{"formula": "Ag4 Cu1", "case": "(001) thin film, thickness ≈ 11 Å, indexed as {103} in the underlying tetragonal cell, Pd substituted for the outermost Ag", "xc": "DFT-PBEsol", "computed VBM–CBM gap [eV]": 0.00}
{"formula": "Al1 Ca1 Cu2", "case": "(11-20) thin film, ~10 Å thick", "xc": "DFT (r2SCAN)", "computed VBM–CBM gap [eV]": 0.00}
{"formula": "(1 1 0) zinc-blende ZnPo surface", "case": "slab thickness = 15.5 Å", "xc": "DFT (r2SCAN)", "computed VBM–CBM gap [eV]": 0.85}
{"formula": "In2SiS", "sg": "P-4m2", "xc": "PBE0+SOC", "computed VBM–CBM gap [eV]": 1.40}
{"formula": "(11-20) Co1 Cu1 S2 surface", "sg": "R-3m", "case": "slab thickness = 11.6 Å", "xc": "HISS", "computed VBM–CBM gap [eV]": 1.75}
{"formula": "ScGa", "sg": "Cmcm", "xc": "DFT-PBEsol", "computed VBM–CBM gap [eV]": 0.00}
{"formula": "As2 S1 Sc3", "sg": "Immm", "xc": "MS-PBEl", "computed VBM–CBM gap [eV]": 0.00}
{"formula": "(1 1 0) Ge3 Si2 Sn1 surface", "sg": "C2/m", "case": "d_slab = 7.9 Å, hydrogen termination", "xc": "HSEsol", "computed VBM–CBM gap [eV]": 1.53}
{"formula": "(1 0 0) Eu1 Ge3 Pd1 surface", "sg": "I4mm", "case": "slab thickness = 8.9 Å", "xc": "hybrid DFT (HSE06)", "computed VBM–CBM gap [eV]": 0.00}
{"formula": "YScIr", "sg": "Pnma", "case": "(010) surface, 12.7 Å film", "xc": "r2SCAN+SOC", "computed VBM–CBM gap [eV]": 0.00}
{"formula": "Nb2W", "sg": "I4/mmm", "case": "(001) surface, 14.6 Å film", "xc": "HSE03", "computed VBM–CBM gap [eV]": 0.00}
{"formula": "YAuBi2", "case": "(101) film, about 8 Å thick ({112} on the underlying tetragonal axes)", "xc": "hybrid DFT (HSE06)", "computed VBM–CBM gap [eV]": 0.00}
{"formula": "LiZrPtGa", "sg": "F-43m", "xc": "HSE12", "computed VBM–CBM gap [eV]": 1.95}
{"formula": "In5 Ni1 Y3", "case": "(10-10) thin film, film thickness ~13 Å, plane indexed on the ordered lattice, Ga replacing the outermost In atoms", "xc": "hybrid DFT (HSE06)", "computed VBM–CBM gap [eV]": 0.00}
{"formula": "(1 0 0) Au3 Si2 Sr1 surface", "sg": "C2/m", "case": "slab thickness = 21.9 Å", "xc": "hybrid DFT (HSE06)", "computed VBM–CBM gap [eV]": 0.00}
{"formula": "Cl1 H2 La1", "sg": "R-3m", "xc": "HSE06+D3", "computed VBM–CBM gap [eV]": 3.19}
{"formula": "I2 Pd1 Te1", "sg": "P21/m", "case": "free-standing 2D crystal, 2L", "xc": "HSE06+D3(BJ)", "computed VBM–CBM gap [eV]": 0.36}
{"formula": "(1 1 0) Hg1 Tl1 surface", "sg": "Pm-3m", "case": "slab thickness = 13.3 Å", "xc": "HSE03+SOC", "computed VBM–CBM gap [eV]": 0.00}
{"formula": "CoCuSn2", "sg": "P-6m2", "case": "(11-20) surface, 6.0 Å film", "xc": "hybrid DFT (HSE06)", "computed VBM–CBM gap [eV]": 0.00}
{"formula": "(0 1 0) Ca1 Cl1 Cs2 I3 surface", "sg": "Immm", "case": "slab thickness = 12.1 Å", "xc": "DFT (r2SCAN)", "computed VBM–CBM gap [eV]": 4.55}
{"formula": "I1 Sc1 Te1", "sg": "Pmmn", "case": "free-standing 2D crystal, 1L", "xc": "HSE06+D3", "computed VBM–CBM gap [eV]": 1.60}
{"formula": "(0 0 1) O4 Sb1 Sc1 surface", "sg": "P21/c", "case": "slab thickness = 13.2 Å", "xc": "hybrid DFT (HSE06)", "computed VBM–CBM gap [eV]": 3.87}
{"formula": "Ag1 Al1 Se4 Zn2", "sg": "I-42m", "xc": "DFT (r2SCAN)", "computed VBM–CBM gap [eV]": 1.66}
{"formula": "Hf1 Sn1 Zr1", "sg": "P-62m", "xc": "HISS", "computed VBM–CBM gap [eV]": 0.00}
{"formula": "Ag1 Ga1 Te3 Zn1", "sg": "P1", "xc": "DFT-PBEsol", "remark": "doubtful: the gap is so narrow that the bands may be crossed or inverted", "computed VBM–CBM gap [eV]": 0.09}
{"formula": "Li2O (lithium oxide)", "sg": "P42/mnm", "case": "(0 0 1)-oriented surface, slab thickness = 12.2 Å", "xc": "HISS", "computed VBM–CBM gap [eV]": 5.15, "experimental value": "bulk Li2O (Fm-3m): band gap 8.0 eV (single crystal)"}
{"formula": "(1 0 0) Mg3 Mo1 N4 surface", "sg": "C2/m", "case": "slab thickness = 9.0 Å", "xc": "DFT (r2SCAN)", "computed VBM–CBM gap [eV]": 2.61}
{"formula": "Co5 Nb1 Sc4", "sg": "P4/mmm", "xc": "hybrid DFT (HSE06)", "computed VBM–CBM gap [eV]": 0.00}
{"formula": "ScPt2Si", "sg": "Cmcm", "xc": "vdW-DF-cx", "computed VBM–CBM gap [eV]": 0.00}
{"formula": "Cu2 Ge1 Hg1 S2 Te2", "sg": "Fmm2", "xc": "hybrid DFT (HSE06)", "computed VBM–CBM gap [eV]": 0.48}
{"formula": "(10-10) Sb2 Zn1 Zr6 surface", "sg": "P-62m", "case": "slab thickness = 13.2 Å", "xc": "DFT (r2SCAN)", "computed VBM–CBM gap [eV]": 0.00}
{"formula": "AlGa3Si2O10", "sg": "Cm", "xc": "GW (G0W0@HSE06)", "computed VBM–CBM gap [eV]": 6.69}